DFT results

Mo4S3Se3Te2 (Pm), neutral Te vacancy (site 2 of 2), 24-atom cell, from the pure elements
functional: LDA
remark: doubtful: it includes the strain energy of another functional's geometry
formation enthalpy: 2.5 eV

CdAl₄ (R-3m, #166), neutral Cd vacancy defect, Cd-rich environment, 35 atoms per supercell
functional: optB88-vdW
remark: doubtful: it includes the strain energy of another functional's geometry
formation enthalpy: -0.5 eV

Al2CS (Cm), neutral Al vacancy (3-fold site), under -1.6% of biaxial strain in the (11-20) plane (on the ordered crystal's own axes), 32-atom cell, from the pure elements
functional: PBE+D3(BJ)
remark: doubtful: it includes the strain energy of another functional's geometry
formation enthalpy: 6.1 eV

β-Ge₃N₄, neutral Ge vacancy defect, N-rich environment, 28 atoms per supercell
functional: PBE
remark: doubtful: it includes the strain energy of another functional's geometry
formation enthalpy: 7.8 eV

In₂Ga₃P₃As₂ (Cm, #8), neutral P vacancy defect (next to 1 Ga and 3 In), supercell size: 30 atoms, reference: pure elements
functional: LDA
formation enthalpy: 2.5 eV

NbWS₂Te₂ (P3m1, #156), neutral Te vacancy defect (next to 3 Nb), supercell size: 24 atoms, reference: pure elements
functional: rev-vdW-DF2
remark: doubtful: it includes the strain energy of another functional's geometry
formation enthalpy: 1.2 eV

MgZrInC (P-6m2, #187), neutral In-on-Mg antisite, supercell size: 32 atoms, reference: pure elements
functional: PBEsol
formation enthalpy: 0.8 eV

Zn₃SSe₂ (P3m1, #156), neutral Zn vacancy defect (next to 1 S and 3 Se), supercell size: 24 atoms, reference: pure elements
functional: PET-OMat-S+D3(BJ) (machine-learned potential)
formation enthalpy: 3.2 eV

CSi₅ (P3m1, #156), neutral Si vacancy defect (site 2 of 5), Si-rich environment, 24 atoms per supercell
functional: PET-OMAD-S (machine-learned potential)
formation enthalpy: 2.0 eV

InGa₄AlN₆ (P3m1, #156), neutral In-on-Ga antisite (site 3 of 4), supercell size: 36 atoms, reference: pure elements
functional: SevenNet-0 (machine-learned potential)
formation enthalpy: 1.4 eV

Ge₃Si₅ (Cm, #8), neutral Ge vacancy defect (site 2 of 3), Ge-rich environment, 32 atoms per supercell
functional: PBE
remark: doubtful: it includes the strain energy of another functional's geometry
formation enthalpy: 3.2 eV

SnGeSi₄N₈ (Pm, #6), neutral Ge-on-Si antisite (site 3 of 4), supercell size: 28 atoms, reference: pure elements
functional: PET-OMat-S (machine-learned potential)
formation enthalpy: 2.2 eV

SiGe (P3m1, #156), neutral Ge vacancy defect, Si-rich environment, 36 atoms per supercell
functional: PBE
remark: doubtful
formation enthalpy: 3.2 eV

NaLiS₂ (P3m1, #156), neutral Li vacancy defect (site 2 of 4), supercell size: 48 atoms, reference: pure elements
functional: PBE
formation enthalpy: 2.2 eV

LaPtSb (F-43m, #216), neutral La vacancy defect, supercell size: 24 atoms, reference: pure elements
functional: PBEsol
formation enthalpy: 5.4 eV

MgCdZn₂O₄ (P3m1, #156), neutral Mg-on-Zn antisite (site 2 of 2), supercell size: 32 atoms, reference: pure elements
functional: AM05
remark: doubtful: it includes the strain energy of another functional's geometry
formation enthalpy: -2.4 eV